DFT results

BiAlCl6 (P21/c) | r2SCAN+rVV10 (remark: without LO-TO splitting) | ω_max(Γ): 533 cm^-1
Sr2NbMoO6 (C2/m) | r2SCAN+U | formation energy from the elements: -3.03 eV per atom
Ca3AlAs3 (Pnma) | HSE06 + SOC | undoped Seebeck coefficient at 600 K in the density-of-states scattering model: -668 μV/K | undoped Seebeck coefficient at 900 K in the density-of-states scattering model: -595 μV/K
Ba3In2O5Te (P4/mmm) | HSE06 + SOC | Seebeck coefficient S of the undoped material at 300 K: -362 μV/K | Seebeck coefficient S of the undoped material at 600 K: -216 μV/K | Seebeck coefficient S of the undoped material at 900 K: -161 μV/K